Relaxed structures from a DFT study of these cases:
- C on O's site with added H near the interface of amorphous SiO2 on β-Ga2O3(-201)
- C on O's site near the interface of amorphous SiO2 on β-Ga2O3(-201)

They can include metastable forms and reference structures, such as a clean host or a free molecule. Learned potentials proposed many of the starting structures, and made any amorphous part.

A periodic cell (CGa60O155Si33, charge -2), relaxed in r2SCAN:
249
Lattice="10.5862 0 0 0.3246 10.5813 0 0 0 27.0751" pbc="T T T"
Ga 4.068 6.862 0.348
Ga 7.965 0.61 0.366
Ga 10.238 2.908 0.666
Ga 1.737 4.778 0.712
O 9.756 1.123 0.82
O 3.489 5.179 0.856
O 5.8 7.2 0.917
O 8.015 9.412 0.886
O 1.409 3.035 1.11
O 8.946 6.569 1.062
O 2.044 0.347 1.211
O 10.735 8.909 1.256
O 6.905 1.665 1.388
O 2.992 8.026 1.391
Ga 6.346 8.866 1.359
O 4.089 2.395 1.475
O 6.269 4.493 1.457
O 5.095 10.135 1.514
O 9.032 3.893 1.56
O 0.793 6.01 1.67
Ga 4.536 4.1 2.229
Ga 0.122 0.093 2.284
Ga 5.289 1.228 2.348
Ga 7.414 3.251 2.312
Ga 6.56 6.119 2.337
Ga 9.008 8.472 2.266
Ga 2.449 2.107 2.413
Ga 3.494 9.629 2.438
Ga 1.436 7.565 2.455
Ga 9.659 5.483 2.559
O 7.185 8.011 2.978
O 9.491 10.07 3.247
O 0.754 1.546 3.298
O 1.673 9.337 3.327
O 2.951 3.693 3.396
O 5.049 5.692 3.381
O 10.024 7.308 3.412
O 3.453 0.76 3.461
O 5.755 2.886 3.452
O 7.924 5.326 3.452
O 6.351 0.095 3.607
O 8.516 2.276 3.624
O 10.704 4.376 3.702
O 4.534 8.539 3.651
O 2.308 6.529 3.761
Ga 8.007 0.615 4.186
Ga 10.198 2.691 4.223
Ga 1.817 4.826 4.251
Ga 4.022 6.887 4.272
Ga 6.182 9.052 4.28
Ga 1.48 9.459 5.24
Ga 3.349 0.963 5.321
Ga 5.547 3.103 5.272
Ga 7.726 5.253 5.313
Ga 9.883 7.364 5.298
O 5.047 1.419 5.836
O 7.243 3.569 5.837
O 1 7.781 5.807
O 3.173 9.846 5.812
O 9.432 5.673 5.853
O 8.655 8.559 5.943
O 10.567 0.086 5.969
O 7.828 0.75 6.041
O 2.171 2.178 6.035
O 6.522 6.466 5.977
O 10.029 2.848 6.07
O 4.381 4.288 6.057
O 1.624 4.947 6.093
O 3.795 7.057 6.097
O 5.96 9.191 6.08
Ga 6.034 0.391 7.131
Ga 0.617 1.597 7.108
Ga 8.241 2.491 7.109
Ga 2.813 3.698 7.103
Ga 10.436 4.582 7.127
Ga 4.997 5.834 7.093
Ga 2.022 6.699 7.092
Ga 7.149 7.957 7.107
Ga 4.176 8.827 7.127
Ga 9.326 10.091 7.056
O 9.44 1.238 8.087
O 6.668 1.938 8.12
O 1.032 3.34 8.14
O 8.868 4.013 8.135
O 3.224 5.439 8.103
O 0.479 6.121 8.117
O 5.393 7.574 8.084
O 2.624 8.228 8.099
O 10.398 8.935 8.136
O 7.568 9.704 8.057
O 4.781 10.391 8.068
O 8.22 6.83 8.24
O 1.67 0.493 8.258
O 3.841 2.626 8.304
O 6.066 4.782 8.275
Ga 9.883 7.324 8.845
Ga 1.443 9.429 8.848
Ga 5.493 3.151 8.896
Ga 3.324 0.965 8.969
Ga 7.725 5.198 8.969
Ga 9.239 1.352 10.016
Ga 0.863 3.415 10.047
Ga 3.07 5.529 9.966
Ga 5.232 7.667 9.974
Ga 7.45 9.781 9.966
O 9.217 10.119 10.248
O 6.976 8.053 10.336
O 0.431 1.709 10.506
O 4.756 5.978 10.483
O 2.555 3.884 10.572
O 5.855 0.268 10.692
O 5.368 3.334 10.742
O 9.757 7.355 10.688
O 4.142 8.929 10.659
O 1.27 9.413 10.67
O 3.139 1.166 10.764
O 10.241 4.59 10.837
O 7.561 5.274 10.813
O 1.966 6.737 10.803
C 8.174 2.201 11.372
Ga 6.325 1.879 11.603
Ga 10.168 9.22 11.649
Ga 0.335 6.171 11.662
Ga 7.902 7.098 11.673
Ga 2.619 8.426 11.684
Ga 1.43 0.744 11.913
Ga 3.545 2.816 11.938
Ga 5.727 4.971 11.889
Ga 8.677 4.008 11.966
Ga 4.662 10.449 11.959
O 8.517 8.788 12.428
O 6.271 6.619 12.603
O 10.351 0.168 12.684
O 4.836 1.614 12.686
O 2.921 10.048 12.655
O 4.095 4.473 12.836
O 0.71 7.874 12.829
O 1.953 2.317 12.897
O 1.256 5.113 12.923
O 8.975 6.043 12.94
Ga 8.991 1.4 12.988
O 3.583 7.387 12.958
O 6.878 3.99 13.24
Ga 2.904 5.774 13.273
O 5.733 9.441 13.262
O 9.683 3.104 13.478
Ga 5.289 7.708 13.71
Ga 0.834 3.49 13.758
Ga 7.511 9.479 13.801
O 7.776 0.563 14.249
Si 8.536 6.593 14.475
Si 0.723 7.827 14.467
O 7.47 7.812 14.621
Si 7.018 3.999 14.882
O 1.811 6.664 14.935
O 1.161 9.263 15.022
O 9.919 7.249 15.062
O 7.971 5.291 15.257
O 4.813 7.251 15.388
O 7.64 2.64 15.482
O 1.058 4.073 15.47
O 5.574 4.202 15.639
O 9.628 0.43 15.72
Si 8.13 1.138 15.998
Si 1.646 5.433 16.048
Si 0.78 10.396 16.125
O 1.526 1.036 16.292
O 3.213 5.234 16.345
O 3.557 2.728 16.567
O 6.966 0.137 16.676
Si 4.346 4.133 16.669
Si 4.931 7.961 16.789
O 4.022 9.329 16.907
O 0.759 6.021 17.249
O 6.475 8.332 17.172
Si 2.375 1.944 17.336
O 8.699 1.708 17.496
O 0.782 9.525 17.486
Si 6.914 9.709 17.893
O 4.357 7.062 18.03
O 8.05 4.207 18.199
O 4.8 4.468 18.211
O 1.456 2.891 18.294
O 3.179 1.002 18.366
Si 3.986 10.058 18.363
Si 8.393 2.694 18.676
Si 0.208 6.269 18.739
O 9.185 6.452 18.846
O 5.572 10.084 18.807
Si 4.987 5.909 18.949
O 8.187 9.487 18.901
Si 1.189 9.148 18.988
O 6.561 6.236 19.103
Si 7.959 5.464 19.21
O 2.782 9.351 19.238
O 0.892 7.597 19.323
O 7.076 2.203 19.528
O 9.735 2.762 19.617
Si 0.642 3.378 19.613
O 0.617 4.994 19.628
O 10.709 10.034 19.872
Si 9.122 9.771 20.192
O 4.286 5.96 20.411
O 8.023 4.887 20.727
O 8.166 0.424 21.013
Si 6.983 1.513 20.987
O 1.34 3.016 21.023
O 5.531 0.831 21.282
O 9.143 8.54 21.265
O 3.338 10.228 21.74
Si 7.322 4.275 22.049
Si 4.395 5.55 21.975
Si 4.16 0.779 22.139
O 3.521 2.243 22.099
O 7.336 2.655 22.087
O 5.756 4.686 22.157
Si 2.313 3.284 22.277
O 3.035 4.73 22.337
O 0.887 8.745 22.567
Si 9.814 8.625 22.738
Si 2.169 9.739 22.819
O 4.491 6.817 22.985
O 1.185 0.548 23.279
O 8.229 4.84 23.259
O 9.285 7.307 23.533
O 9.252 9.971 23.477
O 4.546 0.508 23.691
O 1.459 3.056 23.668
O 3.063 9.168 24.036
Si 8.25 6.192 24.144
O 6.717 6.628 24.278
Si 0.909 1.694 24.359
Si 5.207 7.167 24.422
Si 4.397 9.889 24.648
O 9.913 1.575 24.696
O 5.521 8.756 24.664
Si 8.976 0.225 24.863
O 7.662 0.719 25.635
O 8.707 5.822 25.63
O 4.264 6.684 25.624
O 1.653 1.422 25.788
O 9.905 9.689 25.89
O 4.066 10.479 26.12
O 0.226 7.235 26.305
O 1.784 9.383 26.318
Si 2.241 0.175 26.662
O 10.696 4.641 26.712
Si 0.355 8.787 26.689
Si 9.782 6.053 26.789

A periodic cell (CGa60O155Si33, charge +4), relaxed in r2SCAN:
249
Lattice="10.5862 0 0 0.3246 10.5813 0 0 0 27.0751" pbc="T T T"
Ga 4.087 6.787 0.241
Ga 7.988 0.554 0.28
Ga 10.257 2.883 0.547
Ga 1.736 4.753 0.64
O 9.745 1.117 0.818
O 8.03 9.369 0.846
O 3.479 5.152 0.882
O 5.782 7.131 0.911
O 8.978 6.557 1.038
O 2.028 0.348 1.205
O 1.368 3.063 1.197
Ga 6.358 8.803 1.207
O 10.76 8.885 1.226
O 6.93 1.595 1.341
O 3.023 7.965 1.33
O 4.058 2.358 1.423
O 6.276 4.481 1.419
O 9.078 3.844 1.545
O 5.106 10.068 1.451
O 0.824 5.943 1.69
Ga 4.534 4.061 2.126
Ga 0.12 0.076 2.214
Ga 5.287 1.171 2.203
Ga 7.435 3.208 2.168
Ga 9.021 8.417 2.195
Ga 6.557 6.091 2.328
Ga 3.492 9.58 2.328
Ga 2.438 2.071 2.389
Ga 1.465 7.53 2.356
Ga 9.676 5.448 2.495
O 7.173 7.987 2.945
O 9.493 10.028 3.207
O 0.75 1.486 3.333
O 5.759 2.834 3.311
O 1.7 9.274 3.271
O 3.453 0.713 3.419
O 7.94 5.316 3.437
O 10.021 7.272 3.397
O 3.01 3.614 3.484
O 5.089 5.605 3.452
O 6.28 0.119 3.622
O 8.445 2.298 3.639
O 4.477 8.539 3.672
O 10.67 4.395 3.76
O 2.281 6.532 3.787
Ga 7.987 0.584 4.044
Ga 10.162 2.684 4.1
Ga 1.818 4.799 4.167
Ga 4.02 6.854 4.197
Ga 6.16 9.029 4.179
Ga 5.546 3.063 5.042
Ga 1.543 9.338 5.121
Ga 3.366 0.923 5.23
Ga 9.915 7.254 5.235
Ga 7.722 5.201 5.255
O 5.02 1.466 5.882
O 7.165 3.542 5.875
O 9.393 5.624 5.923
O 0.979 7.75 5.882
O 3.151 9.851 5.867
O 0.346 10.518 5.896
O 7.853 0.647 5.96
O 10.023 2.79 6.032
O 6.56 6.399 6.042
O 8.707 8.42 6.025
O 2.212 2.09 6.117
O 1.647 4.901 6.087
O 3.827 6.995 6.077
O 5.991 9.147 6.051
O 4.541 4.093 6.284
Ga 0.603 1.468 6.87
Ga 9.368 9.974 6.888
Ga 6.086 0.283 6.998
Ga 8.281 2.408 6.992
Ga 2.036 6.633 7.047
Ga 2.699 3.683 7.139
Ga 10.403 4.542 7.127
Ga 5.025 5.87 7.1
Ga 7.191 7.88 7.102
Ga 4.218 8.801 7.054
Ga 5.434 3.138 7.793
O 9.479 1.105 7.936
O 6.698 1.852 8.005
O 3.24 5.428 8.131
O 5.428 7.572 8.1
O 2.698 8.147 8.082
O 7.566 9.667 8.092
O 4.768 10.393 8.075
O 0.994 3.344 8.195
O 8.853 3.904 8.18
O 0.477 6.086 8.152
O 10.327 8.991 8.327
O 1.449 0.486 8.377
O 3.767 2.693 8.386
O 6.008 4.775 8.387
O 8.176 6.782 8.399
Ga 3.219 1.003 8.773
Ga 1.518 9.261 8.801
Ga 9.873 7.272 8.864
Ga 7.705 5.093 8.98
Ga 9.997 0.718 9.609
Ga 5.306 7.625 9.947
Ga 7.445 9.829 9.937
Ga 0.828 3.471 10.049
Ga 3.147 5.519 9.976
O 6.994 8.115 10.467
O 9.106 10.336 10.544
O 2.994 1.201 10.619
C 6.894 2.507 10.637
O 5.866 2.986 10.585
O 4.839 5.946 10.578
O 4.105 8.841 10.589
O 1.191 9.523 10.639
O 0.296 1.832 10.697
O 2.546 3.913 10.664
O 2.001 6.796 10.718
O 9.789 7.34 10.765
O 7.558 5.189 10.945
O 5.936 0.188 11.024
O 10.268 4.592 11.051
Ga 4.388 10.512 11.445
Ga 0.513 6.197 11.7
Ga 7.992 7.145 11.72
Ga 2.614 8.347 11.723
Ga 10.181 9.194 11.707
Ga 1.417 0.765 11.951
Ga 3.396 2.942 12.092
Ga 5.786 5.182 12.073
Ga 8.733 4.312 12.251
O 8.668 8.671 12.641
O 2.945 10.024 12.569
O 4.529 1.596 12.694
O 10.406 0.15 12.76
O 6.383 6.764 12.77
Ga 6.053 0.723 12.85
O 4.233 4.477 12.871
O 0.792 7.91 12.852
O 1.865 2.338 12.985
O 1.484 5.189 13.003
O 3.657 7.334 12.961
O 9.019 6.013 13.084
O 9.664 3.024 13.336
O 7.037 3.927 13.267
O 5.927 9.588 13.589
O 7.635 0.564 13.708
Ga 9.332 1.251 13.674
Ga 3.115 5.776 13.736
Ga 0.814 3.632 13.763
Ga 5.248 7.877 13.761
Ga 7.711 9.281 14.057
Si 0.735 7.923 14.505
Si 8.618 6.526 14.653
O 7.563 7.717 14.907
Si 7.089 3.937 14.951
O 1.843 6.862 15.046
O 1.015 9.424 14.995
O 10.002 7.229 15.132
O 8.06 5.179 15.356
O 4.766 7.347 15.399
O 7.718 2.532 15.5
O 0.74 4.283 15.453
O 9.463 0.578 15.559
O 5.601 4.068 15.571
O 3.202 5.134 15.694
Si 1.575 5.527 16.024
Si 0.685 10.49 16.168
O 1.321 1.187 16.325
O 3.378 2.782 16.449
Si 8.189 1.308 16.459
Si 4.27 4.116 16.492
O 7.011 0.278 16.832
Si 4.835 8.089 16.812
O 3.905 9.438 16.905
O 6.377 8.511 17.133
Si 2.253 2.061 17.374
O 1.014 6.028 17.404
O 0.542 9.63 17.488
O 9.015 1.758 17.731
O 4.529 4.598 18.001
O 4.259 7.148 18.001
Si 6.816 9.78 18.021
O 8.156 4.157 18.187
O 3.118 1.127 18.329
O 1.382 3.045 18.311
Si 3.866 10.167 18.379
O 9.193 6.439 18.713
O 6.517 6.162 18.795
Si 0.224 6.32 18.817
O 5.446 10.166 18.838
Si 8.534 2.765 18.914
Si 4.914 5.952 18.869
Si 1.026 9.274 19.023
O 8.073 9.507 18.988
Si 7.938 5.484 19.114
O 2.617 9.507 19.195
O 0.781 7.722 19.331
O 7.157 2.185 19.532
Si 0.727 3.49 19.759
O 0.629 5.103 19.774
O 9.819 2.867 19.876
O 10.561 10.168 19.878
Si 9.016 9.797 20.297
O 4.337 5.962 20.366
O 7.916 4.971 20.639
Si 6.927 1.578 21.039
O 1.572 3.046 21.031
O 8.018 0.404 21.128
O 5.419 1.029 21.198
O 9.15 8.525 21.282
O 3.298 10.378 21.738
Si 7.309 4.365 22.029
Si 4.41 5.632 21.98
O 7.349 2.747 22.061
Si 4.168 0.846 22.212
O 5.751 4.751 22.175
Si 2.369 3.366 22.411
O 3.054 4.828 22.37
O 3.56 2.302 22.481
O 0.922 8.821 22.517
Si 9.87 8.645 22.744
Si 2.181 9.821 22.837
O 4.537 6.927 22.949
O 8.276 4.937 23.174
O 1.194 0.596 23.392
O 9.292 9.995 23.446
O 4.764 0.328 23.62
O 9.384 7.34 23.568
O 1.365 3.162 23.699
O 3.102 9.201 24.008
Si 8.286 6.254 24.107
O 6.77 6.746 24.21
Si 0.839 1.789 24.389
Si 5.227 7.156 24.431
O 9.838 1.639 24.693
Si 4.422 9.897 24.674
Si 8.959 0.246 24.822
O 5.428 8.694 24.974
O 7.618 0.683 25.585
O 8.694 5.826 25.6
O 4.305 6.464 25.558
O 1.508 1.548 25.88
O 9.903 9.726 25.884
O 3.686 0.096 26.042
O 0.254 7.237 26.29
O 1.794 9.434 26.292
Si 2.193 0.264 26.622
Si 0.37 8.803 26.636
O 10.704 4.633 26.67
Si 9.788 6.059 26.725

A periodic cell (CGa60O155Si33, charge +4), relaxed in r2SCAN:
249
Lattice="10.5862 0 0 0.3246 10.5813 0 0 0 27.0751" pbc="T T T"
Ga 8.019 0.586 0.322
Ga 4.127 6.779 0.264
Ga 10.301 2.885 0.564
Ga 1.798 4.744 0.645
O 9.79 1.117 0.831
O 3.538 5.145 0.904
O 5.839 7.142 0.886
O 8.08 9.388 0.863
O 9.022 6.545 1.041
O 2.077 0.351 1.21
O 1.424 3.049 1.181
Ga 6.399 8.82 1.171
O 10.791 8.891 1.239
O 3.062 7.968 1.342
O 6.982 1.621 1.402
O 4.136 2.377 1.467
O 6.334 4.483 1.462
O 5.165 10.089 1.467
O 9.128 3.837 1.572
O 0.892 5.925 1.711
Ga 0.162 0.085 2.233
Ga 7.479 3.228 2.244
Ga 4.597 4.074 2.21
Ga 9.061 8.444 2.221
Ga 5.341 1.199 2.268
Ga 6.622 6.113 2.322
Ga 3.537 9.593 2.316
Ga 2.497 2.08 2.393
Ga 1.5 7.533 2.365
Ga 9.737 5.441 2.485
O 7.222 7.994 2.939
O 9.534 10.053 3.24
O 0.81 1.496 3.338
O 1.74 9.287 3.282
O 3.506 0.713 3.43
O 5.813 2.873 3.441
O 5.138 5.661 3.42
O 10.106 7.285 3.378
O 3.032 3.635 3.453
O 8.017 5.342 3.455
O 6.339 0.141 3.631
O 8.519 2.318 3.671
O 4.504 8.558 3.667
O 10.705 4.415 3.803
O 2.313 6.559 3.825
Ga 8.027 0.623 4.079
Ga 10.237 2.684 4.128
Ga 6.189 9.055 4.134
Ga 1.871 4.809 4.164
Ga 4.064 6.868 4.196
Ga 1.624 9.349 5.129
Ga 3.466 0.904 5.245
Ga 5.647 3.062 5.23
Ga 10.029 7.25 5.206
Ga 7.857 5.162 5.264
O 5.108 1.413 5.903
O 7.311 3.543 5.929
O 1.061 7.763 5.934
O 8.805 8.449 5.896
O 3.226 9.838 5.891
O 0.462 10.546 5.933
O 7.902 0.717 6.009
O 9.492 5.669 5.997
O 6.04 9.15 6.003
O 2.335 2.083 6.13
O 10.109 2.784 6.056
O 1.731 4.872 6.081
O 6.673 6.332 6.086
O 3.924 7.005 6.083
O 4.526 4.205 6.155
Ga 9.445 10.01 6.803
Ga 0.73 1.51 6.948
Ga 7.249 7.913 6.901
Ga 10.571 4.479 7.047
Ga 2.183 6.596 6.979
Ga 4.314 8.778 7.026
Ga 6.123 0.366 7.093
Ga 8.341 2.438 7.097
Ga 2.952 3.631 7.1
Ga 5.119 5.764 7.098
O 7.701 9.604 7.908
O 9.594 1.079 7.976
O 1.105 3.261 8.149
O 3.329 5.392 8.094
O 5.517 7.585 8.077
O 2.797 8.104 8.15
O 4.868 10.342 8.123
O 6.804 1.872 8.2
O 9 3.972 8.214
O 0.687 5.966 8.206
O 10.383 8.931 8.317
O 1.618 0.469 8.409
O 3.929 2.626 8.481
O 6.127 4.784 8.467
O 8.295 6.976 8.468
Ga 10.116 7.157 8.826
Ga 1.604 9.264 8.783
Ga 3.36 0.932 8.945
Ga 7.842 5.186 8.949
Ga 5.633 3.087 8.968
Ga 8.134 8.953 9.512
Ga 10.113 0.607 9.645
Ga 3.006 5.621 9.886
Ga 5.189 7.823 9.877
Ga 0.802 3.498 9.969
O 6.1 0.219 10.414
O 9.032 10.262 10.446
O 4.666 6.14 10.473
O 6.902 8.115 10.529
O 2.488 3.995 10.599
O 1.041 9.758 10.558
O 0.27 1.889 10.681
O 1.924 6.938 10.714
O 9.747 7.412 10.703
C 6.907 0.936 10.785
O 3.128 1.165 10.815
O 4.102 9.015 10.75
O 5.605 3.262 10.935
O 7.632 5.19 10.885
O 10.284 4.677 10.995
Ga 5.58 5.063 11.692
Ga 0.476 6.267 11.722
Ga 7.857 7.065 11.743
Ga 2.683 8.312 11.829
Ga 10.145 9.222 11.752
Ga 1.341 0.797 11.938
Ga 3.435 2.87 11.899
Ga 4.39 10.458 12.12
Ga 8.793 4.367 12.181
Ga 6.274 2.186 12.552
O 8.558 8.7 12.555
O 10.27 0.224 12.731
O 6.286 6.464 12.697
O 2.695 9.983 12.709
O 4.624 1.555 12.815
O 4.162 4.412 12.82
O 1.89 2.345 12.932
O 0.651 7.937 12.861
O 1.409 5.212 12.992
O 3.611 7.261 13.047
O 8.929 6.055 13.078
O 5.594 9.412 13.163
O 9.629 3.048 13.26
O 7.023 3.71 13.341
O 7.404 0.828 13.442
Ga 7.354 9.567 13.592
Ga 9.179 1.291 13.668
Ga 0.808 3.599 13.706
Ga 3.08 5.659 13.691
Ga 5.323 7.651 13.798
Si 0.528 7.969 14.525
Si 8.364 6.696 14.565
O 7.264 7.909 14.567
Si 6.983 3.966 15.028
O 0.864 9.473 14.965
O 1.579 6.882 15.072
O 9.702 7.421 15.116
O 7.793 5.35 15.287
O 0.627 4.246 15.393
O 4.729 7.255 15.448
O 9.306 0.612 15.531
O 7.661 2.614 15.621
O 5.464 4.056 15.559
O 3.063 5.167 15.638
Si 1.415 5.516 15.979
Si 0.541 10.519 16.15
O 1.181 1.21 16.316
O 3.218 2.828 16.412
Si 8.097 1.33 16.518
Si 4.121 4.149 16.468
Si 4.794 8.067 16.818
O 6.9 0.332 16.886
O 3.858 9.416 16.862
O 6.342 8.505 17.114
Si 2.141 2.065 17.358
O 0.868 5.934 17.392
O 0.41 9.641 17.459
O 8.981 1.719 17.773
O 4.382 4.632 17.972
Si 6.739 9.776 18.029
O 4.214 7.19 18.055
O 3.068 1.123 18.243
O 8.151 4.138 18.192
O 1.299 3.025 18.34
Si 3.789 10.157 18.329
O 9.105 6.446 18.737
O 6.444 6.093 18.757
Si 10.721 6.302 18.813
O 5.353 10.133 18.832
Si 8.505 2.749 18.944
Si 4.837 5.947 18.875
Si 0.932 9.274 18.982
O 7.988 9.497 19.005
Si 7.873 5.459 19.118
O 2.519 9.531 19.136
O 0.722 7.712 19.267
O 7.113 2.194 19.546
Si 0.67 3.493 19.79
O 0.55 5.106 19.794
O 9.77 2.853 19.927
O 10.484 10.152 19.866
Si 8.944 9.783 20.306
O 4.3 5.933 20.384
O 7.842 4.953 20.641
Si 6.876 1.576 21.048
O 7.958 0.394 21.138
O 1.536 3.066 21.051
O 5.364 1.037 21.172
O 9.1 8.52 21.297
O 3.254 10.377 21.721
Si 7.267 4.351 22.049
Si 4.38 5.622 22.003
O 7.305 2.733 22.08
Si 4.123 0.844 22.195
O 5.71 4.732 22.209
Si 2.335 3.371 22.433
O 3.019 4.833 22.403
O 3.521 2.3 22.482
O 0.885 8.825 22.516
Si 9.834 8.646 22.754
Si 2.149 9.821 22.834
O 4.53 6.924 22.957
O 8.256 4.93 23.17
O 1.167 0.597 23.391
O 9.256 9.995 23.462
O 4.741 0.321 23.592
O 9.364 7.334 23.574
O 1.338 3.161 23.72
O 3.082 9.204 23.998
Si 8.28 6.238 24.118
O 6.763 6.721 24.244
Si 0.823 1.78 24.404
Si 5.222 7.151 24.439
O 9.825 1.632 24.714
Si 4.411 9.893 24.655
Si 8.952 0.236 24.846
O 5.427 8.697 24.948
O 7.622 0.67 25.631
O 8.724 5.802 25.599
O 4.296 6.474 25.57
O 1.512 1.533 25.882
O 9.931 9.715 25.88
O 3.7 0.093 26.03
O 0.277 7.235 26.296
O 1.818 9.425 26.309
Si 2.213 0.26 26.625
Si 0.391 8.8 26.646
O 0.16 4.632 26.683
Si 9.819 6.048 26.723
